According to r²SCAN, the (2-1-12) surface of Ag2Al7 in P-31m has a surface energy per unit area of 0.87 J/m².
According to r²SCAN+rVV10, the monoclinic Ga4Cu2Te7 (22-3) surface in No. 5 has a surface energy per unit area of 0.51 J/m².
At the r²SCAN level, the rhombohedral Al2Sr3O6 (02-21) surface in No. 167 shows a surface energy per unit area of 1.19 J/m².
At the r²SCAN+rVV10 level, the tetragonal ScTe4 (110) surface in No. 124 shows a surface energy per unit area of 0.29 J/m².
According to r²SCAN, the monoclinic In4MgSe7 (101) surface in No. 5 has a surface energy per unit area of 0.44 J/m².
According to LDA, the hexagonal In3IrRh2Zr3 (30-32) surface in No. 174 has a surface energy per unit area of 1.79 J/m².
At the r²SCAN+rVV10 level, the trigonal AlZnKAs2 (01-12) surface in No. 156 shows a surface energy per unit area of 0.59 J/m².
At the r²SCAN level, the (111) surface of CoFe4Te4 in Pmm2 (remark: may be polar) shows a surface energy per unit area of 0.45 J/m².
According to r²SCAN, the rhombohedral Al4GaN5 (11-23) surface in No. 160 (remark: may be polar) has a surface energy per unit area of 2.90 J/m².
According to r²SCAN, the tetragonal CuZrHf (203) surface in No. 129 has a surface energy per unit area of 2.07 J/m².
At the r²SCAN level, the (101) surface of Ni15Zn4As in P4/mmm shows a surface energy per unit area of 2.19 J/m².
At the r²SCAN level, the monoclinic Ta6O (112) surface in No. 15 shows a surface energy per unit area of 2.48 J/m².
According to r²SCAN+rVV10, the orthorhombic MgPrCsS3 (130) surface in No. 63 has a surface energy per unit area of 0.48 J/m².
At the r²SCAN level, the tetragonal CuCaLiSiS4 (112) surface in No. 82 shows a surface energy per unit area of 0.55 J/m².
At the r²SCAN level, the (112) surface of MgTi(PO4)2 in C2/m shows a surface energy per unit area of 0.68 J/m².
At the r²SCAN level, the tetragonal Al6TaHf (110) surface in No. 107 shows a surface energy per unit area of 1.70 J/m².
According to r²SCAN, the rhombohedral Al2Ga3Ni8Mn2Si (10-11) surface in No. 160 has a surface energy per unit area of 1.87 J/m².
According to r²SCAN+rVV10, the (101) surface of AsOCl in P212121 has a surface energy per unit area of 0.15 J/m².
According to r²SCAN, the tetragonal AlAuLi2As2 (110) surface in No. 122 has a surface energy per unit area of 0.52 J/m².
At the PBEsol level, the (01-12) surface of GeTe2 in P-3m1 shows a surface energy per unit area of 0.29 J/m².
At the r²SCAN level, the orthorhombic LaSiSb (150) surface in No. 63 shows a surface energy per unit area of 0.85 J/m².
At the r²SCAN level, the monoclinic ZnCdP4 (102) surface in No. 7 shows a surface energy per unit area of 0.68 J/m².
At the r²SCAN+rVV10 level, the (011) surface of Li2CdZnGa6As8 in Pmm2 shows a surface energy per unit area of 0.84 J/m².
According to r²SCAN+rVV10, the orthorhombic BiCs3Te3 (121) surface in No. 62 has a surface energy per unit area of 0.23 J/m².